Computed values

According to r2SCAN, a (001) slab of ZrRh8Sb2 (space group No. 71) (slab thickness = 12.1 Å) has an average nearest-neighbor distance of 2.648 angstrom, a height difference between the highest and lowest nuclei in the film of 10.42 angstrom and a separation of the closest pair of atoms of 2.609 angstrom.
According to r2SCAN, a (11-20) slab of PbS (space group No. 194) (slab thickness = 6.1 Å) has an average nearest-neighbor distance of 2.883 angstrom, a height difference between the highest and lowest nuclei in the film of 3.827 angstrom and a separation of the closest pair of atoms of 2.863 angstrom.